Calculated properties

Task: estimate the DFT (r2SCAN) result for the (100) surface of Sc5Hf5Ge6 in Amm2 (remark: on the Sc side of (100), C next to Sc, H to Hf and Sc).
Answer: adsorption energy ΔE_ads of CH4 dissociated into neighboring fragments, calculated with r2SCAN -1.10 eV